DFT results

compound	symmetry	case	theory	energy relative to the unstrained cell [meV/atom]	mean in-plane stress, positive in tension [GPa]
HfV$_{2}$Ta$_{6}$C$_{6}$	Immm	biaxial ε$_{∥}$ = -3.6%, (010) plane	r²SCAN	54.17	-20.66
NiPt$_{3}$Te$_{4}$	Fmmm	(001) plane strained biaxially by +3%, remaining dimensions unchanged	MACE-MPA-0 (machine-learned potential)	19.61	3.728
In5BAs6	Pm	+1% biaxial strain in the (001) plane	r²SCAN	1.912	1.226
Ba$_{3}$Be$_{3}$As$_{2}$PH$_{3}$	R3	biaxial ε$_{∥}$ = +1.6%, (10$\bar{1}$0) plane	r²SCAN	3.391	1.924